DFT results

rigid-ion Morse (force field) run on Ca4 Ge1 O12 Si1 Ti2 (I4/mmm) (remark: doubtful: the cell and its end members may not have kept one structure) finished: energy of mixing from Ca2TiSiO6 and Ca2TiGeO6 in the P4/mmm structure = 1.591 meV/atom